Q: What does HSE06 give for Ge adatom on free-standing monolayer 2H-MoTe2 (remark: not checked against measurements)?
A: The binding energy of the free neutral atom to the sheet (positive if bound) is 0.98 eV.

Task: estimate the HSE06 result for Pt adsorbed on free-standing monolayer 1T-HfSe2 (remark: not checked against measurements).
Answer: binding energy of the free neutral atom to the sheet (positive if bound) 3.97 eV

Task: estimate the r2SCAN+rVV10 result for an extra In atom on the surface of free-standing pentagonal monolayer PdSe2 (remark: not checked against measurements).
Answer: binding energy of the free neutral atom to the sheet (positive if bound) 2.03 eV